| crystal | case | method | remark | lowest resonant phonon-scattering frequency (sharp or broad, from the scattering phase shifts) [THz] |
|---|---|---|---|---|
| 3C-silicon carbide | Y_Si defect, charge state +1, 2 unpaired electrons | HSE06 (partly with r2SCAN force constants) + T-matrix | not checked against measurements; the defect's scattering is probably a little low; a charged defect's resonance can depend on the cell's size; leaves out scattering by the defect's spin or reorientation; from a small supercell, whose images affect the defect strongly | 2.8 |